With r2SCAN+U, with HSE06's ε∞, we obtain for CaFe$_{3}$Ti$_{4}$O$_{12}$ (Im$\bar{3}$) a highest Γ-point phonon frequency including LO–TO splitting of 774 1/cm and a maximum principal refractive index n$_{max}$ of 2.40.

Calculations on Sc3ZnH4 (P4/mmm) with r2SCAN yield a shear modulus of elasticity of 60 GPa and a modulus of elasticity in tension of 148 GPa.

With optB86b-vdW, we obtain for TiCl2 (P-3m1) a V/N of 19.2 A^3/atom.

With LDA, we obtain for SrCuGa$_{3}$ (I4mm) a formation energy from the elements of -0.43 eV/atom.

With r2SCAN, we obtain for CuAlGe$_{2}$As$_{4}$ (I$\bar{4}$) a shear modulus of elasticity of 45 GPa and a modulus of elasticity in tension of 112 GPa.

With r2SCAN, at 300 K with vibrations, we obtain for Ca2Fe2N3 (C2/m) a mean atomic volume at T = 300 K (r²SCAN, lattice vibrations included) of 13.40 A^3/atom.

With r2SCAN, we obtain for a MnFe$_{8}$Rh$_{3}$(100) slab (Pmmm) a surface formation energy of 2.29 J m⁻².

Calculations on the (0001) surface of Sc4SbSeBr4 (P-3m1) with r2SCAN yield a surface formation energy of 0.02 J m⁻².